Computed values

Ir (iridium) in Fm3̄m, impurity-diffusion jump of one antimony atom into a neighboring iridium vacancy, hop length 2.72 Å, hop vector (0, 0.5, 0.5) in units of the lattice vectors a, b, c by RPBE + a wind-force scattering model (remark: the same calculation in r2SCAN missed its lab check; its sign is often wrong in transition metals) → electron-wind coefficient K = Z*_wind ρ for current along the jump (negative for a push along the electron flow) 80 μΩ cm
the reaction NH3* + F* → NH2* + HF* on Al-terminated θ-CuAl2(001) by harmonic transition-state theory on RPBE//rev-vdW-DF2 → log₁₀(k1/s⁻¹), forward step, per site with θ = 1 for each adsorbed reactant, T = 200 °C -5.8, log₁₀(k1/s⁻¹), forward step, per site with θ = 1 for each adsorbed reactant, T = 300 °C -2.7, log₁₀(k1/s⁻¹), forward step, per site with θ = 1 for each adsorbed reactant, T = 400 °C -0.5, log10 kb (s⁻¹ per site, unit coverages) at 300 °C 8.0
amorphous SiO₂ with 4.1 × 10¹⁴ Si-CH₃ groups/cm², etch step (*O)2Si(CH3)2 + HCl(g) → (*O)2SiCl(CH3) + CH4(g) (HCl replacing CH3), reacting Si: initial d(Si-O) = 1.64, 1.65 Å, d(Si-C) = 1.84, 1.85 Å, 1.84 Å bond broken, 1.45 nm² supercell by HSE06-D3(BJ)//r2SCAN+rVV10 (remark: one patch of a glass that a learned potential made; one site of one small amorphous model) → calculated initial thin-slab band gap including surface states 6.96 eV, HOMO level of the slab before the etch step (E_vac = 0) -7.94 eV, slab LUMO energy vs. vacuum before the reaction step -0.98 eV, calculated Eg of the thin slab at the TS, surface states included 5.61 eV
sapphire (aluminum oxide), Br at the O position, minimum-energy configuration at every charge state by DD-r2SCAN (remark: not checked against measurements) → relaxation volume in charge state +1 with the Fermi level at the valence band maximum 16.0 Å^3, charge-state +1 relaxation volume, Fermi level pinned to the conduction band edge 24.1 Å^3, biaxial strain coefficient of the formation energy ((001) plane, tensile strain positive) in charge state +1, Fermi energy at the valence-band maximum -338 meV/%, strain derivative of the defect formation energy for uniaxial stress along [100] (tensile strain positive), charge state +1, EF at the VBM, minimum over defect orientations -143 meV/%, max. dE_f/dε over orientations (uniaxial stress ∥ [100], tensile ε > 0, q = +1, EF = E_VBM) -107 meV/%
clean W(110), reaction Ru(tmm)(CO)3 → C7H5O3Ru* + H* (by C-H scission; Ru(tmm)(CO)3 = tricarbonyl(trimethylenemethane)ruthenium) at a full inhibitor layer of butylphosphonic acid (bound by BuPO3H2 → PC4H10O3* + ½ H2; 5.4 per nm²), less one molecule per cell,, cell footprint 1.48 nm² by r2SCAN+rVV10 (remark: not checked against measurements; an unconfirmed saddle; the reference layer relaxed to a lower form) → ETS − E(separated reactants) 1.42 eV, reaction barrier from the adsorbed state 1.89 eV, change in transition-state energy due to the inhibitor (inhibited − uninhibited, most favorable site on each) 7.20 eV
10-cation-layer free-standing (110) slab of NaCl-type GaN (Fm-3m), adsorbate-free by one-shot HSE06 on r2SCAN+rVV10 orbitals and geometries (remark: not checked against measurements; it may have no barrier to the lower form; only metastable; the k-mesh can miss a band edge) → electron affinity from the bulk CBM, averaged over both surfaces 3.95 eV
SiH₂Cl adsorbed on Si-terminated NbSi₂(101̄2) precovered with 5.2 I per nm², 1.53 nm² of surface per periodic cell by RPBE//rev-vdW-DF2 (remark: the same calculation in rev-vdW-DF2 missed its lab check on clean surfaces) → ΔEf (vs. SiH₄(g), HCl(g), H₂(g)) -0.63 eV, adsorption energy difference from the bare surface (positive if weaker) 0.40 eV
C at the Cu(111)/bilayer graphene coincidence interface, substituting for Cu 2.0 Å from the interface plane, one solute atom per 0.66 nm², matched at 12:13 surface cells, rotated by 16.1°, graphene strained by -1.5% and -1.5% by r2SCAN+rVV10 (remark: not checked against measurements; an idealized interface, with no sites tried inside the graphene) → E_seg relative to an interstitial site in bulk Cu (negative if bound) 0.41 eV